Calculated properties

According to TM, Ta5VPt2 [P-4m2, no. 115] (spins alternating (110) planes) (remark: doubtful: it includes the strain energy of another functional's geometry) has an energy relative to the ferromagnetically initialized configuration of 24.39 meV per V atom.

At the r2SCAN+D3(BJ) level, VSnPtSe6 [Cm, no. 8] (spins alternating (010) planes) (remark: doubtful: it includes the strain energy of another functional's geometry) shows an energy relative to the ferromagnetically initialized configuration of 6.57 meV per V atom.

At the LDA+U level, Sc2V2O7 [C2/m] (no spin) (remark: doubtful: it includes the strain energy of another functional's geometry) shows an energy relative to the ferromagnetically initialized configuration of 446.9 meV per V atom.

At the r2SCAN+D3(BJ) level, NbV2S2Se4 [P3m1] (no spin) (remark: doubtful: it includes the strain energy of another functional's geometry) shows an energy relative to the ferromagnetically initialized configuration of 208.6 meV per V atom.

At the DFT (PBEsol) level, stibivanite (Sb2VO5) [C2/c, no. 15] (no spin) shows an energy relative to the ferromagnetically initialized configuration of 127.4 meV per V atom.

At the HSE06+D3(BJ) level, V4Se7S [P3m1, no. 156] (spins alternating (0001) planes) (remark: doubtful: it includes the strain energy of another functional's geometry) shows an energy relative to the ferromagnetically initialized configuration of 19.95 meV per V atom.

At the r2SCAN+rVV10 level, ZrV2Se4Te2 [P3m1] (spins alternating (10-10) planes) (remark: doubtful: it includes the strain energy of another functional's geometry) shows an energy relative to the ferromagnetically initialized configuration of 42.67 meV per V atom.

According to HISS, HgVS2 [Pmc21] (spins alternating (100) planes) (remark: doubtful: it includes the strain energy of another functional's geometry) has an energy relative to the ferromagnetically initialized configuration of -2.33 meV per V atom.